DFT results

We ran DFT (PBEsol) on Rb4HI2Cl [Cmmm, No. 65] and found that its elastic Debye temperature is 120.2 K.
We ran DFT (PBEsol) on CaNbNO2 [P4mm, No. 99] and found that its elastic Debye temperature is 451.8 K.
When LiInS2 [P-4m2, No. 115] is calculated with DFT (PBEsol), the elastic Debye temperature is 261.7 K.
We ran DFT (PBEsol) on CsSbO2 [C2/c, No. 15] and found that its elastic Debye temperature is 169.3 K.